Computed values

compound	symmetry	case	method	remark	result	measured
vanadium(IV) oxide (VO₂)	P1̄, #2	(100) facet, 4.6 Å film	PBEsol+DMFT	-	maximum PM-phase persistent d-shell moment 0.982 Bohr magnetons; max. instantaneous d moment 1.600 Bohr magnetons	-
ceria (cerium(IV) oxide)	-	(111) facet, 12.5 Å film	HSEsol	-	electron affinity χ 3.76 eV	CeO2 (Fm-3m): electron affinity 4 eV (from conduction band minimum versus vacuum)
CoHfSi	Pnma, #62	substitutional gold impurity at the cobalt site (AuCo), 1 in 8	r2SCAN meta-GGA	-	electronic density of states near the Fermi level (within about 0.4 eV) 0.624 states/eV per atom	-
Cs4HCl2Br	P2/m	-	HSE06 hybrid DFT	-	calculated widest band gap in the vicinity of the Fermi level 4.227 eV; calculated HOMO-LUMO gap 4.227 eV	-
Ta₃VW₂	P4/mmm, #123	-	PET-OMat-S (machine-learned potential)	-	enthalpy of formation -0.05 eV atom⁻¹	-
AlB₆N₇	C2, #5	neutral hydrogen interstitial defect (Hᵢ), 56-atom cell	r2SCAN meta-GGA	doubtful: the cell isn't fully relaxed	calculated widest band gap in the vicinity of the Fermi level 2.936 eV; calculated HOMO-LUMO gap 1.127 eV	-
Cd₆S₂Se₃Te	P31m, #157	neutral tellurium-on-selenium antisite defect (TeSe), 36-atom cell	DSH	-	calculated widest band gap in the vicinity of the Fermi level 2.209 eV; calculated HOMO-LUMO gap 2.209 eV	-
(110) Cu₂Pt₃ surface	P4/m, #83	12.9 Å film	rev-vdW-DF2	doubtful: it includes the strain energy of another functional's geometry	specific surface energy 2.21 J/m^2	-